Computed values

tetragonal Ba2EuCaMg2 (I4/mmm)
functional: HISS
remark: not the ground state
magnetic moment: 1.25 μB/atom

tetragonal Mn2Pd3Cu (P4/mmm)
functional: LDA (VWN)
magnetic moment: 0.00 μB/atom